Simulation summary

| compound | symmetry | case | method | result |
|---|---|---|---|---|
| Fe2NiAlC | P4/mmm | - | PET-OMat-S (machine-learned potential) | bulk modulus 199 GPa |
| Fe4IrCuGe2 | P-4m2 | - | DFT-PBEsol | computed band gap 0.00 eV |
| Al2Ru6Ni3Ir | P3m1 | - | LDA (VWN) | computed band gap 0.00 eV |
| FeCaSb2O6 | R3 | - | vdW-DF-C09 | net magnetization 0.40 Bohr magnetons per atom |
| RuH3 | Pm-3m | on the lattice of FeH3 | MACE-MPA-0 (machine-learned potential) | longitudinal sound velocity vl (polycrystalline) 9.034 km/s; S-wave velocity of the polycrystalline material 4.447 km/s; Debye temperature from elastic constants 899.1 K |
| BiTlSTe | R3m | - | DFT-PBEsol | elastic constant C33 46.18 GPa; elastic constant C44 30.05 GPa; Hill-averaged Poisson ratio 0.268; longitudinal sound velocity vl (polycrystalline) 2.898 km/s; S-wave velocity of the polycrystalline material 1.631 km/s; Debye temperature from elastic constants 174.2 K |
| Rh3IrAl4 | P4/mmm | - | TM | volume per atom 13.2 Å^3/atom |
| SnInCu | C2/m | on the lattice of AuInSn | DFT-PBEsol | computed band gap 0.00 eV |